DFT results

At the transition-state theory on HSE06-D3(BJ)//r²SCAN+rVV10 level, the reaction O-H* + Ru(dmpd)2 → O-Ru(dmpd)* + Hdmpd (Ru(dmpd)2 = bis(2,4-dimethylpentadienyl)ruthenium) at a full inhibitor layer of (dimethylamino)trimethylsilane (bound by SiMe3(NMe2) + H* → SiC3H9* + C2H7N; 2.8 per nm²), less one molecule per cell, on amorphous SiO2 with 4.1 OH per nm² (1.45 nm² cell, gas at 10 Pa) (remark: not checked against measurements; one patch of a glass that a learned potential made; the slab has a lower form; with estimated vibrations) shows a log10(net TOF / s⁻¹) at 150 °C, without competing reactions of -11.1, a log10(net TOF / s⁻¹) at 250 °C, without competing reactions of -9.2 and a log10(net TOF / s⁻¹) at 350 °C, without competing reactions of -7.9.